Simulation summary

We ran ωB97M-V//ωB97X-D3(BJ) on the gas-phase DEA reaction NiCl$_2$(PH$_3$) + e⁻ → NiCl(PH$_3$) + Cl⁻ (remark: not checked against measurements) and found that its 0 K thermochemical limit for the reaction is -0.74 eV. We ran hybrid DFT (HSE06) on interstitial O in amorphous In-Zn-O with an In/Zn atomic ratio of 5/1 (at a site where it rests at charge 0 as a peroxide ion, with O bonded to In at 2.11 Å, In at 2.17 Å, and O bonded to In at 2.12 Å, In at 2.16 Å) (remark: a learned potential made the glass; not checked against measurements, and a related check on crystals missed; the RPA puts such levels lower in energy; one site in one model; includes a lasting rearrangement of the glass) and found that its E$_c$ − ε(2-/0) is 0.44 eV. When bis(cyclopentadienyl)dimethylhafnium adsorbed on 2×1-reconstructed Si(100) with both atoms of each dimer terminated by one H apiece (1.18 nm² cell) is calculated with rev-vdW-DF2//r²SCAN+rVV10 (remark: not checked against measurements), the adsorption energy of the intact molecule, negative when bound is -0.51 eV. We ran HSE06-D3//r²SCAN+rVV10 on CO on clean Cu$_2$O(111) (coverage 0.81 per nm², intact) (remark: distant slab atoms move, so it may depend on the cell's size; the surface is metastable, as it has a lower form) and found that its binding energy to the surface (negative if bound) is -1.41 eV. We ran DFT (r2SCAN) on Na interstitial in hydrogenated amorphous silicon carbonitride (a-SiCN:H, 39 at.% H) (charge +1, mean over cells' lowest sites) (remark: this method missed its lab check; the glass is a bond-switching model) and found that its d$_{NN}$ of Na is 2.37 angstrom. We ran PBEsol on HSE06 geometries on the As$_{\mathrm{Si}}$–As$_{\mathrm{Si}}$ center in quartz (silica) [P3$_2$21] (charge +1, spin 1/2, about C1 symmetry, nucleus: As with 4 O at 1.71 to 2.00 Å, part of the defect and with the most spin) (remark: this charge is never the stable one; the isotropic part lacks core polarization; in a test radical the isotropic part was over 25% off the all-electron value) and found that its isotropic hyperfine coupling to arsenic-75 is 4104 MHz and its ⁷⁵As anisotropic HFCC (A∥ − A$_{iso}$)/2 is 71.2 MHz. We ran HSE06 ΔSCF on r²SCAN geometries on the N$_{\mathrm{O}}$–V$_{\mathrm{O}}$ center in MgO (magnesium oxide) (charge -1, atom: N with 6 Mg at 2.05 to 2.06 Å, part of the defect) (remark: such values missed their lab check) and found that its N 1s XPS chemical shift vs. N on the O site (q = -1) is 0.00 eV. We ran harmonic transition-state theory on r²SCAN+rVV10//rev-vdW-DF2 on the dissociation step *SiCl$_2$CH$_3$ → *CH$_3$ + *SiCl$_2$ on the (111) facet of Ni (remark: the same calculation in rev-vdW-DF2 missed its lab check on barriers) and found that its log10 of the forward rate coefficient in s⁻¹ at 200 °C is 3.8, its log10 of the forward rate coefficient in s⁻¹ at 300 °C is 5.3, its log10 of the forward rate coefficient in s⁻¹ at 400 °C is 6.3 and its log10 of the backward rate constant in site⁻¹ s⁻¹ at 300 °C and unit coverages is 6.5. When a single Mo adatom on bare TiN(111), ending in Ti is calculated with RPBE (remark: the same calculation in r2SCAN+rVV10 missed its lab check on metal adatoms; the program warned about an electronic state; the slab's magnetism may be an artefact), the adsorption energy relative to the free atom (negative = bound) is -3.922 eV. When the gas-phase dissociative electron attachment e⁻ + SiEt(NMe2) → Si(NMe2) + C2H5⁻ is calculated with r²SCAN-D4//ωB97X-D3(BJ) (remark: not checked against measurements), the 0 K thermochemical limit for the reaction is 3.02 eV. When CsGa$_7$ [R$\bar{3}$m] (r2SCAN structure) is calculated with r²SCAN + SOC, the average Fermi velocity is 6.38 ×10⁵ m/s. We ran CCSD(T)//ωB97X-D3(BJ) on the gas-phase dissociative ionization e⁻ + As(iPr)Cl2 → AsCl2⁺ + iPr + 2 e⁻ (remark: not checked against measurements) and found that its 0 K thermochemical limit for the reaction is 11.18 eV. When the conversion of hexafluoroacetylacetonate and H$_2$O$_2$ to hexafluoroacetylacetone (enol) and OOH on rhodium (111) (all species adsorbed) (Hhfac: hexafluoroacetylacetone (enol), hfac: hexafluoroacetylacetonate) is calculated with harmonic transition-state theory on rev-vdW-DF2 (remark: this method missed its lab check on barriers; a bond is so stretched that an adsorbate may be little more than its pieces), the log10 of the backward rate constant in site⁻¹ s⁻¹ at 300 °C and unit coverages is 8.9. When polar orthorhombic (Pca21) ZrO$_2$ with Ce on 6.25% of the cation sites ((111) film at 0% biaxial strain, one quasi-random Zr30Ce2O64 cell) is calculated with r²SCAN+rVV10 (remark: not checked against measurements), the one third of the trace of the static dielectric tensor at fixed strain is 26.4, the out-of-plane static relative permittivity of the film, strain-clamped is 26.5, the mean electronic dielectric constant is 5.19, the low-frequency dielectric constant along [100], the long axis, at constant strain is 22.4, the ε$_{22}$^S (static) is 28.1 and the low-frequency dielectric constant along [001], the polar axis, at constant strain is 28.8. We ran r²SCAN + SOC + Boltzmann transport with a constant mean free path on Heusler Ni$_2$VGa (r2SCAN structure) (remark: not checked against measurements; the lattice has imaginary phonons at 295 K in one or more functionals) and found that its orbital contribution to the transverse MR ratio (3-axis avg., B·λ = 100 T·nm) is 0.47 %, its orbital contribution to the transverse MR ratio (3-axis avg., B·λ = 1000 T·nm) is 30 %, its three-axis-averaged longitudinal orbital magnetoresistance at Bλ = 100 T·nm is 0.15 % and its three-axis-averaged longitudinal orbital magnetoresistance at Bλ = 1000 T·nm is 3.5 %. When gaseous SnHEt2 (name: diethylhydridotin) is calculated with r²SCAN-D4//ωB97X-D3(BJ) (remark: not checked against measurements), the IE_v is 7.32 eV, the first adiabatic ionization energy is 6.59 eV, the VEA is 0.95 eV, the adiabatic electron affinity (EA_a) is 1.61 eV and the vertical detachment energy of the anion is 1.94 eV. We ran scalar-relativistic r²SCAN on an isolated pair of neutral Mg and Rh atoms (lowest electronic state found, spin-unrestricted) and found that its net unpaired electron count at an internuclear distance of 1.2 Å is 1, its net unpaired electron count at an internuclear distance of 1.3 Å is 1, its net unpaired electron count at an internuclear distance of 1.4 Å is 1, its net unpaired electron count at an internuclear distance of 1.5 Å is 1, its net unpaired electron count at an internuclear distance of 1.6 Å is 1 and its net unpaired electron count at an internuclear distance of 1.8 Å is 1. When the gas-phase electron-impact dissociative ionization MoO$_3$ + e⁻ → O⁺ + MoO$_2$ + 2e⁻ is calculated with CCSD(T)//ωB97X-D3(BJ) (remark: not checked against measurements; some of this molecule's thresholds have a large triples correction), the 0 K thermochemical limit for the reaction is 19.48 eV. We ran r²SCAN-D4//ωB97X-D3(BJ) on the gas-phase dissociative ionization e⁻ + AsH2(SMe) → AsH2 + SMe⁺ + 2 e⁻ (remark: not checked against measurements) and found that its 0 K thermochemical limit for the reaction is 11.44 eV. When the second intermediate in the aqueous oxidation of the Ge-Si bond of GeH(GeH3)(SiH3)-SiH3 (a cluster model of SiGe) by HO2⁻ (3 further explicit waters, etchant at 1 mol/L, multistep oxidation; at this point: with the bond broken and nothing in its place) is calculated with B3LYP-D4/C-PCM, the germanium–silicon separation along the bond to the leaving group is 4.277 angstrom. We ran transition-state theory with Eckart tunneling on CCSD(T)//ωB97X-D3(BJ) on the gas-phase reaction HfCl4 + cyclo[CH2SiH2CH2SiH2] → Hf(CH2SiH2CH2SiH2Cl)Cl3 (second reactant: a molecular model of a carbosilane ring of two Si; surface modeled: a low-k organosilicate) (remark: not checked against measurements; another of the model's groups binds in the highest saddle, which may lie too low; its basis overbinds saddles with such heavy atoms, so the barrier is probably too low) and found that its decadic logarithm of the reaction rate constant in cm³ per molecule per second at 100 °C in the high-pressure limit is -28.7, its decadic logarithm of the reaction rate constant in cm³ per molecule per second at 200 °C in the high-pressure limit is -25.8, its decadic logarithm of the reaction rate constant in cm³ per molecule per second at 300 °C in the high-pressure limit is -23.8 and its decadic logarithm of the reaction rate constant in cm³ per molecule per second at 400 °C in the high-pressure limit is -22.5. When the C$_{\mathrm{Si}}$–C$_{\mathrm{Si}}$ center in beta-silicon nitride (charge +1, Cs symmetry, local vibrational mode: the highest of 5, mainly a stretch of N-C) is calculated with RPBE at r²SCAN's lattice, the harmonic frequency is 1299 cm⁻¹. When gaseous CBrI2 (name: bromodiiodomethyl radical) is calculated with ωB97M-V//ωB97X-D3(BJ), the E(cation, optimized) − E(cation, neutral geometry) is -0.13 eV and the energy change of the anion on relaxation from the neutral geometry is -1.04 eV. When the surface reaction CH$_2$_ads → CH_ads + H_ads on HfN(100), Hf/N termination is calculated with rev-vdW-DF2 (remark: this method missed its lab check; the program warned about an electronic state), the activation energy (E$_a$) relative to the adsorbed reactant state is 1.59 eV. We ran rev-vdW-DF2 with HSE06 band edges on Cl$_{\mathrm{As}}$ in GaAs (gallium arsenide) (with the pure elements as reservoirs) (remark: not checked against measurements) and found that its formation energy ΔE$_f$ with the Fermi level at the center of the bandgap is 0.69 eV and its favoured charge state with the Fermi energy at the middle of the band gap is 2 e. When an isolated 0.73 nm thick (111) slab of CoAl (cobalt aluminide) [Pm$\bar{3}$m] (9 atomic layers, both faces Al-terminated) is calculated with RPBE on rescaled PBEsol geometries (remark: this method missed its lab check on elements' work functions), the work function Φ is 4.46 eV. When nitrogen substituting for oxygen in amorphous indium gallium zinc oxide (In:Ga:Zn = 2:1:2) (at an O site originally bonded to Zn at 1.97 Å, In at 2.04 Å, In at 2.09 Å, Fermi level at the conduction band minimum, against ½N2 and ½O2) is calculated with DD-PBE0 (remark: a learned potential made the glass; not checked against measurements, and a related check on crystals missed; a single hole may be bound too weakly; one site in one model), the defect formation energy, q = 0 is 4.61 eV. We ran optB88-vdW//rev-vdW-DF2 on the reaction RuHF4* + H* → RuF4* + H2* on Ru(0001) (remark: the same calculation in rev-vdW-DF2 missed its lab check; a much lower path may exist; DFT didn't follow the whole path) and found that its E$_{act}$ vs. separately adsorbed reactants is 1.23 eV. We ran HISS on self-trapped holes (a peroxide at charge +2) in amorphous In-Zn oxide (In:Zn = 1:2) (on atoms within a few Å of an O site at the top of the valence band, originally bonded to Zn at 1.89 Å, Zn at 2.00 Å, In at 2.17 Å, In at 2.51 Å, Fermi level at the conduction band minimum, against the perfect film) (remark: a learned potential made the glass; not checked against measurements, and a related check on crystals missed; one site in one model; includes a lasting rearrangement of the glass) and found that its defect formation energy, q = +2 is 3.85 eV. When yttrium- and germanium-doped Pca2_1 Hf$_{0.5}$Zr$_{0.5}$O$_2$ with the two dopants on 6.25% and 3.12% of the cation sites respectively and 1.56% of the O sites vacant for charge compensation (stress-free, one quasi-random Zr15Hf14Y2GeO63 cell, single domain, axis 1 the long one and 3 along the polarization as counted from fluorite) is calculated with r²SCAN+rVV10, the C33 at fixed internal atomic coordinates is 437 GPa. When a parallel bilayer of SnS2 on ZrS2 in AbC BcA stacking (sites lettered from the bottom, anions in capitals, strained to a common lattice) is calculated with r²SCAN+rVV10 (remark: not checked against measurements), the vacuum-aligned VBM at Γ (upper-side vacuum) is -6.828 eV, the VBM weight on layer 1 from the bottom is 99 %, the VBM weight on layer 2 from the bottom is 1 %, the CBM at M vs. vacuum (top surface) is -5.407 eV, the fraction of the CBM state localized on layer 1 from the bottom is 77 % and the fraction of the CBM state localized on layer 2 from the bottom is 23 %. We ran optB88-vdW//rev-vdW-DF2 on the (111) surface of CuAl2 [I4/mcm] (outer planes as cut: Al/Cu2/Al/Al2 at depths of 0.0/0.2/0.4/1.0 Å, axes: 6.0 × 6.0 × 4.9 Å) (remark: not checked against measurements) and found that its WF is 4.36 eV.